With Boltzmann equation in PBEsol, we obtain for ZnBeSe₂ (space group R3m) (temperature: 300) a PBEsol-BTE ⟨κ_lat⟩ at 300 K of 22.94 W/m·K, a lowest directional κL at 300 K from the PBEsol phonon Boltzmann transport equation of 19.24 W/m·K, a lattice thermal conductivity anisotropy κ_max/κ_min at 300 K (PBEsol, BTE) of 1.29, an average fractional linewidth Γ/ω at T = 300 K from the phonon BTE with PBEsol force constants of 0.60 % and an interband tunnelling share of κ_lat at 300 K (Boltzmann equation, PBEsol functional) of 0.00 %. With r2SCAN, we obtain for Nb₂ON₂F (space group Fmmm) a modulus of elasticity in shear of 63 GPa and a Young modulus of 167 GPa. With r²SCAN+rVV10, we obtain for BaPt₂As (space group I4₁/amd) a mass per unit volume of 9.13 g/cm^3, an E_compound − E_competing phases of 76 meV/atom, a cohesive energy (E_coh) of 5.19 eV atom⁻¹ and an electronic DOS g(EF) of 0.30 per eV per atom. Calculations on Zn₃Te₂Se (space group Cc) with strained cells' stresses (r²SCAN+rVV10) yield a longitudinal modulus used as AMSET input of 92 GPa. With r2SCAN, we obtain for HoScNi (space group Pnma) a formation energy from the elements of -0.3 eV atom⁻¹. Calculations on the (101) facet of LiPd₃H₄ (space group Cccm) with r2SCAN yield a work function of 4.9 eV. With r2SCAN, we obtain for Co₄Al₂O₉ (space group P3̄c1) a bulk elastic modulus of 269 GPa. With HSE06, we obtain for PdPtSe₂ (space group Pmmm) (carriers: both) a smallest vertical energy difference, up to 5 eV, between the electron band and the next band near the conduction band edge in HSE06 of 1.96 eV, a smallest principal hole effective mass (HSE06) of 0.31 m₀, a HSE06-calculated hole mass mh along the highest-mass direction of 0.81 m₀, an assured hole density-of-states effective mass (HSE06) of 0.54 m₀, a valence band complexity factor Nv*K* from HSE06 of 1.1 and an assured valence-band Fermi surface complexity factor Nv*K* from HSE06 of 1.1. With r2SCAN, we obtain for the (110) facet of ScNbO₄ (scandium niobate) (space group Pnc2) a surface energy per unit area of 1.4 J/m^2. Calculations on Cu₂ZnSiSe₃S (space group Cm) with Boltzmann equation in r²SCAN yield a relative coherence contribution to the lattice thermal conductivity at 300 K (BTE, r2SCAN) of 2.06 %, a lattice thermal conductivity anisotropy ratio κ_max/κ_min at 300 K (BTE, r2SCAN) of 1.04, a smallest eigenvalue of the κL tensor at 300 K (r2SCAN-BTE) of 5.21 W/m·K, a mean relative phonon linewidth at 300 K (BTE, r2SCAN) of 2.41 % and a directionally averaged lattice contribution to the thermal conductivity at 300 K (DFT, r2SCAN) of 5.28 W/m·K. With r2SCAN, we obtain for ZnBe2O3 (space group I-4m2) a net spin moment of 0.0 μB/atom. Calculations on ZnTcO₃ (space group Pca2₁) with r2SCAN yield a modulus of elasticity in shear of 84 GPa and a Young modulus of 223 GPa. With isotropic Eliashberg theory in r²SCAN, we obtain for NdPt₂B₂C (space group I4/mmm) a superconducting transition temperature from isotropic Eliashberg theory of 13.5 K. With r²SCAN+rVV10, we obtain for KMgHF2 (space group P63/mmc) a calculated energy band gap of 5.1 eV. Calculations on Sr₂PbSbO₆ (space group P2₁/c) with r²SCAN+rVV10 yield a mass per unit volume of 6.93 g/cm^3, an E_compound − E_competing phases of 37 meV/atom, a cohesive energy (E_coh) of 4.92 eV atom⁻¹ and an electronic DOS g(EF) of 0.19 per eV per atom. Calculations on Ba16CuZn3Ga4N16 (space group Imm2) with r2SCAN yield a main component Vzz of the gallium EFG tensor of -21.66 10²¹ V/m², a ηQ(Ga) of 0.50, a ν_NQR(⁶⁹Ga) of 46.62 MHz and a CQ(⁶⁹Ga) of 89.56 MHz.